DFT results

crystal, space group, system, theory, remark, ¹³C isotropic hyperfine parameter a_iso [MHz], b(¹³C) (where A∥ = a + 2b) [MHz], site spin magnetisation (Voronoi-cell integration) [electrons]
4H-SiC, P63mc, "Ga on Si's site next to Si on C's site, 4H polytype, charge 0, spin 1/2, on the hexagonal site of Si and the quasi-cubic site of C, about Cs symmetry, nucleus: C with 4 Si at 1.87 to 1.89 Å, 3.1 Å from the atom with the most spin", PBEsol on HSE06 geometries, a mean over unlike nuclei or directions, 5.92, 2.84, 0.028